Compound & Case & Functional & Remark & ⁶⁷Zn quadrupole coupling constant (C_Q) [MHz] \\
\hline
amorphous Ga-Zn mixed oxide with a molar Ga-to-Zn ratio of 1:5 & Zn atom (bonded to 3 O; to 4 O without the defect; 2.73 Å from the defect) at interstitial H (charge -1; as a hydroxyl; nearest metals Zn at 2.2 Å, Zn at 2.3 Å, Zn at 2.3 Å, Zn at 2.4 Å and Zn at 2.5 Å) & LAK on r2SCAN geometries & such values missed their lab check; a learned potential made the glass; it may ionize in a larger cell; metals trap two of the electrons, and in HSE06 such forms are almost never as stable as charge +1 & 22.6 \\
amorphous Ga-Zn mixed oxide with a molar Ga-to-Zn ratio of 1:1 & Zn atom (bonded to 4 O; 3.50 Å from the defect) at an O vacancy holding two H (charge 0; as two H on metals; the missing O was bonded to 2 Ga and 1 Zn; nearest metals Ga at 1.8 Å, Ga at 1.9 Å, Zn at 2.4 Å, Zn at 2.6 Å and Ga at 3.4 Å) & LAK on r2SCAN geometries & such values missed their lab check; a learned potential made the glass; includes a lasting rearrangement of the glass & 14.3 \\